With r2SCAN, we obtain for tetragonal Mg$_6$ZnGa (space group I4/mmm) a N(E$_F$) of 0.36 per eV per atom.

With r2SCAN, we obtain for GaHf3N2 (space group P63/mmc) a N(E$_F$) of 0.36 per eV per atom.

Calculations on orthorhombic Ca$_3$Co$_2$Ge$_7$ (space group Cmmm) with r2SCAN yield a N(E$_F$) of 0.49 per eV per atom.

With r2SCAN, we obtain for orthorhombic La$_2$Cu$_2$Ga (space group Immm) a N(E$_F$) of 0.95 per eV per atom.

With r2SCAN, we obtain for orthorhombic V$_3$Mo$_2$Ru (space group Cmmm) a N(E$_F$) of 0.55 per eV per atom.

Calculations on tetragonal SrScMg$_2$ (space group P4/mmm) with r2SCAN yield a N(E$_F$) of 0.88 per eV per atom.

With r2SCAN, we obtain for tetragonal HfRhAu$_2$ (space group P4/nmm) a N(E$_F$) of 0.45 per eV per atom.

Calculations on monoclinic YMg$_9$Ag$_3$ (space group C2/m) with r2SCAN yield a N(E$_F$) of 0.52 per eV per atom.

Calculations on SrRhBi2 (space group P4/nmm) with r2SCAN+rVV10 yield a N(E$_F$) of 0.46 per eV per atom.

With r2SCAN+rVV10, we obtain for TiNbTe4 (space group C2/m) a N(E$_F$) of 0.57 per eV per atom.

Calculations on orthorhombic GdRu$_2$B$_2$ (space group Fddd) with r2SCAN yield a N(E$_F$) of 0.31 per eV per atom.

Calculations on tetragonal La$_2$ZnIn (space group P4/mmm) with r2SCAN yield a N(E$_F$) of 0.82 per eV per atom.